[MACE-MPA-0 (machine-learned potential)] tetragonal SnHg4Se5 (I4/mmm, #139): elastic constant C44 = 15.65 GPa, Poisson's ratio (Hill average) = 0.345, longitudinal speed of sound in a polycrystal = 2.891 km/s, transverse speed of sound in a polycrystal = 1.405 km/s, elastic Debye temperature = 160.3 K
[PET-OMAD-S (machine-learned potential)] trigonal WNbSi2C4 (P3m1, #156): elastic constant C44 = 4.23 GPa, Poisson's ratio (Hill average) = 0.416